1. rock-salt phase of MgO, (001) film at +2% biaxial strain, space group I4/mmm, pseudocubic axes a ≤ b: PBEsol on r²SCAN+rVV10 geometries (remark: this method missed its lab check) optical permittivity along a 3.21, optical permittivity along b 3.21, optical permittivity along c 3.14
2. c-Si, nearest-neighbor Pt_{Si}–F_{i} pair, charge 0, C1 but nearly Cs symmetry, local vibrational mode: the only one, mainly a stretch of Si-F: HSE06 at r²SCAN's lattice harmonic wavenumber (64-site cell, one k-point) 583 cm-1
3. HfO2 (space group Pca21), Ti on Hf's site, net spin 1 μB at charge +1 and 0 μB at charge 0: HISS (remark: the same atoms are lower as another defect; such values missed their lab check) emission width at 0 K (electron capture at charge +1) 0.56 eV
4. zinc-blende GaP (space group F-43m), point defect H_{P}, charge +2, H relaxed off the site, no free-carrier scattering, 1e20 defects/cm³: HSE06 (partly with r²SCAN force constants) + T-matrix and Boltzmann transport (remark: the same calculation in r2SCAN missed its lab check on dopants that give free carriers; the defect's scattering is probably a little low; rough, as an atom is too loosely held to be harmonic) mean phonon-defect scattering rate from the force-constant change alone (0.5 THz) 0.17 ns⁻¹, mean phonon-defect scattering rate from the force-constant change alone (1 THz) 4.5 ns⁻¹, mean phonon-defect scattering rate from the force-constant change alone (1.5 THz) 110 ns⁻¹, mean phonon-defect scattering rate from the force-constant change alone (2 THz) 110 ns⁻¹, mean phonon-defect scattering rate from the force-constant change alone (3 THz) 93 ns⁻¹